DFT results

[PBE+D3+U] Au1 Tm1 [Pm3̄m]: maximum site-projected spin moment = 1.447 μ_B
[HSE06] Cu1 Ge2 O6 Sn3 [P4mm] (remark: doubtful: a missing or small moment may come from starting with too little spin, or none): maximum site-projected spin moment = 0.017 μ_B
[PBE+U] Cr1 F6 K1 Mn1 [Imma]: maximum site-projected spin moment = 4.670 μ_B
[r²SCAN] Sr3MgCoO6 [R-3c], spins ferromagnetic: maximum site-projected spin moment = 0.842 μ_B
[GGA-PBEsol] Ca1 Fe1 Lu2 O6 [R3̄]: maximum site-projected spin moment = 1.726 μ_B
[optB86b-vdW] Co2 H6 Sn1 Zr1 [Amm2], ↑↓↑↓ spin stacking of (100) planes (remark: doubtful): maximum site-projected spin moment = 0.224 μ_B
[r²SCAN] manganese metasilicate [R3c], external pressure of 2.5 GPa: maximum site-projected spin moment = 4.541 μ_B
[HSE06] Mo4GaSe4S4 [Cm]: maximum site-projected spin moment = 0.224 μ_B
[PBE+U] Fe5 Hf1 La3 O14 [P321]: maximum site-projected spin moment = 4.230 μ_B
[GGA-PBE] Ir1 Mn1 Ru1 Sn7 [Fmm2]: maximum site-projected spin moment = 2.240 μ_B
[r²SCAN] F7 Li2 Mn1 Sc1 [Imma]: maximum site-projected spin moment = 4.610 μ_B
[HSE06] Br1 P1 V1, 2D sheet (remark: doubtful: the run may have ended in a false, metastable or unconverged electronic or spin state): maximum site-projected spin moment = 0.966 μ_B
[GGA-PBEsol] manganese aluminate spinel (remark: not the ground state): maximum site-projected spin moment = 4.277 μ_B [observed: ordered moment = 3.7 μB (spinel, for Mn, neutron diffraction)]
[GGA-PBE] Cr1 Fe3 P2 [Pm]: maximum site-projected spin moment = 2.000 μ_B
[r²SCAN] Sr2Ni3F10 [C2/m]: maximum site-projected spin moment = 1.750 μ_B
[LDA (VWN)] cobalt chloride [P3̄m1]: maximum site-projected spin moment = 2.484 μ_B [observed: CoCl2 (rhombohedral, R-3m): ordered moment = 3.1 μB (for Co, neutron diffraction)]